cyclo[C(CH₂CH₃)(SiI₂)CHCHCHCH]* → cyclo[C(CH₂CH₃)(SiI)CHCHCHCH]* + I* on Ru/Si-terminated CsCl-type RuSi(110); RPBE//rev-vdW-DF2 (remark: not checked against measurements); surface reaction energy ΔE, each adsorbate in its own cell 0.00 eV
Al(CH₃)Cl₂* dissociation into AlCl₂* and CH₃* on Ru(0001); r2SCAN+rVV10//rev-vdW-DF2 (remark: this method puts whole depositions too far uphill; a bond is so stretched that an adsorbate may be little more than its pieces); surface reaction energy ΔE, each adsorbate in its own cell 0.00 eV
reaction Mo((CH3)3CN)2(N(CH3)2)2* → Mo((CH3)3CN)2(CH3NCH2)(N(CH3)2)* + H* on Mo(110); RPBE//rev-vdW-DF2 (remark: this method puts whole depositions too far uphill); surface reaction energy ΔE, each adsorbate in its own cell -1.12 eV
dissociation of adsorbed SiH₂N(CH₃)₂ to adsorbed N(CH₃)₂ and SiH₂ on Sc/Si-terminated ScSi(010) (c < a < b setting); rev-vdW-DF2 (remark: not checked against measurements; the program warned about an electronic state); surface reaction energy ΔE, each adsorbate in its own cell -0.17 eV
bare copper(111), reaction C4H10O3P* → C4H9* + HO3P* at a full inhibitor layer of butylphosphonic acid (bound by BuPO3H2 → PC4H10O3* + ½ H2; 5.4 per nm²), in-plane cell area 1.48 nm²; optB88-vdW//r2SCAN+rVV10 (remark: r2SCAN+rVV10 missed its lab check on layers' densities and losses; other bonds change too; the products may lie far above their lowest places); reaction energy to the adsorbed products 2.43 eV
Ir(CH₂CHCH₂)(CO)₂* dissociation into Ir(CO)₂* and CH₂CHCH₂* on the Al/Ir-terminated IrAl(110) surface; RPBE//rev-vdW-DF2 (remark: this method puts whole depositions too far uphill); surface reaction energy ΔE, each adsorbate in its own cell -0.11 eV
otherwise clean Si(001)-2×1, with its top layer of Ge, reaction AsH* → As* + H* (decomposition of an adsorbed fragment; the group's H moves to a surface Ge atom that is two bonds from its site) bridging the two atoms of one dimer (Ge and Ge), 2.36 nm² cell; HSE06-D3(BJ)//r2SCAN+rVV10 (remark: not checked against measurements); reaction energy 0.29 eV
Al₂O₃ with an amorphous structure, reaction Al-O + HCl → Al-Cl + H-O of one molecule with one Al-O bond, attack on the Al of one AlO4 unit, at a 1.76 Å bond selected for a low-lying product, leaving O shared by 3 Al at 97° and 128° to that bond; r2SCAN+rVV10 (remark: this method missed its lab check on reaction energies; a learned potential made the glass; other bonds change too; the search is unsure in glasses with a metal; the molecule splits at another bond first; the attacked bond doesn't fully break); reaction energy ΔE referenced to the isolated molecule and the bare glass, negative if favorable -0.48 eV
CHNH₂* dissociation into NH₂* and CH* on Pt(111); rev-vdW-DF2 (remark: not checked against measurements); surface reaction energy ΔE, each adsorbate in its own cell -0.07 eV
decomposition of surface-bound SiCl to Cl* and Si* on Si-terminated CoSi₂ (111); r2SCAN+rVV10//rev-vdW-DF2 (remark: not checked against measurements); surface reaction energy ΔE, each adsorbate in its own cell 0.38 eV
*SiH₂CH₃ → *SiHCH₃ + *H on NbSi₂(101̄2) (Si-terminated); r2SCAN+rVV10//rev-vdW-DF2 (remark: not checked against measurements); surface reaction energy ΔE, each adsorbate in its own cell -0.39 eV
the reaction BH2Cl* → BH2* + Cl* on Co(0001); RPBE//rev-vdW-DF2 (remark: not checked against measurements); surface reaction energy ΔE, each adsorbate in its own cell -0.22 eV
Al(CH₃)F(ads) → Al(CH₃)(ads) + F(ads) on the Rh(211) surface; rev-vdW-DF2 (remark: this method puts whole depositions too far uphill); surface reaction energy ΔE, each adsorbate in its own cell 0.37 eV
reaction Ni(iPr-dad)* → Ni* + iPr-dad* on Al/Ni-terminated NiAl(110), iPr-dad: 1,4-diisopropyl-1,4-diazabutadiene; optB88-vdW//rev-vdW-DF2 (remark: this method puts whole depositions too far uphill); surface reaction energy ΔE, each adsorbate in its own cell 0.27 eV
the reaction SiCH3* + H* → CH4* + Si* on Si-terminated tetragonal MoSi2(112) precovered with 14.5 O per nm², 1.24 nm² cell; r2SCAN+rVV10//rev-vdW-DF2 (remark: not checked against measurements; the surface itself rearranges; the layer rearranges into a higher form than its reference, and a lower one may exist; the layer has a lower arrangement that the search missed; may include a further rebuilding of the surface; the products may have a lower form, or attract); surface reaction energy ΔE, each adsorbate in its own cell 1.40 eV
amorphous TiO₂ surface bearing 4.1 OH groups per nm², reaction [C6H6N]* + MoO2Cl2 → Cl* + [C6H6N]MoO2Cl at a full inhibitor layer of aniline (bound by aniline + OH* → C6H6N* + H2O; 2.7 per nm²), less one molecule per cell,, in-plane cell area 1.46 nm²; rev-vdW-DF2//r2SCAN+rVV10 (remark: not checked against measurements; one patch of a glass that a learned potential made); reaction energy from the separated reactants to the adsorbed products -1.09 eV